Fe-Co-Ru compound Fe14CoRu (space group Cmmm); r2SCAN with spin–orbit coupling; orbital magnetic moment of ruthenium with spins along the a axis: -0.006 Bohr magnetons; Ru orbital moment for magnetization along the b axis: -0.005 Bohr magnetons
Ba2InOsO6 (space group Fm-3m), 189Os Mössbauer spectrum; r²SCAN; quadrupolar coupling constant at the Os nucleus: 0.02 mm/s; electric field gradient Vzz at Os: 0.025 ×10²¹ V/m²; EFG asymmetry parameter η at the Os site: 0.00
K2Hg2NiBr8 (potassium mercury nickel bromide) (space group C2/m); r2SCAN+U+rVV10; E(VB) − E(VB−1) in the spin channel of the valence-band maximum: 0.32 eV
Ba6Ni25S27 (space group Pm-3m); r²SCAN (remark: metallic, and in good metals electrons carry most of the heat); ratio of bulk modulus to shear modulus: 3.86; compressional wave velocity: 4.22 km/s; sound velocity vT (shear mode): 1.85 km/s; mean sound speed: 2.09 km/s; Debye temperature: 241 K; theoretical minimum κL: 0.66 W m⁻¹ K⁻¹
Mn-Fe compound MnFe2 (space group Cmcm); r2SCAN with spin–orbit coupling; orbital magnetic moment of manganese with spins along the a axis: 0.004 Bohr magnetons; μ_orb of Mn (spins ∥ c): 0.004 Bohr magnetons
PbI2 monolayer/Ir(110); r2SCAN+rVV10 with HSE06 band edges (remark: the sheet didn't stay whole; this method failed a lab check: a barrier's change between two contacts, against spectra); ΦBn: 0.301 eV
Eu-Rh-Ir-Sn compound Eu2RhIrSn4 (space group Amm2); r²SCAN; electric field gradient Vzz at Ir: -11.1 ×10²¹ V/m²; EFG asymmetry parameter η at the Ir site: 0.58; absolute value of the nuclear quadrupole coupling constant of iridium: 218 MHz; highest nuclear quadrupole resonance frequency of iridium: 115 MHz
Au3ScO6 (gold scandium oxide) (space group P-1), point defect Cr_Sc, in equilibrium with the phases into which the crystal would decompose; r2SCAN with HSE06 band edges; defect formation energy at the valence band maximum (q = +2): 0.49 eV; defect formation energy at the valence band maximum (q = +1): 0.04 eV; defect formation energy at the valence band maximum (q = 0): 0.93 eV
Rh-Pt-Cu compound Rh6PtCu (space group C2/m); r²SCAN; electric field gradient Vzz at Pt: -4.62 ×10²¹ V/m²; EFG asymmetry parameter η at the Pt site: 0.33
NaAgOsBr6 (sodium silver osmium bromide) (space group P-31c), 189Os Mössbauer spectrum; r2SCAN+rVV10; quadrupolar coupling constant at the Os nucleus: 21.14 mm/s; electric field gradient Vzz at Os: 29.7 ×10²¹ V/m²; EFG asymmetry parameter η at the Os site: 0.78
Mg-Pt-Ag compound Mg4Pt2Ag3 (space group C2/m); r²SCAN; electric field gradient Vzz at Pt: -7.28 ×10²¹ V/m²; EFG asymmetry parameter η at the Pt site: 0.13
amorphous AlN, Ru on Al's site; HSE06 (remark: this method missed its lab check in oxides; a learned potential made the glass; often inside a band); σ of the vertical level E − EV over sites, q = +1 → +2: 0.28 eV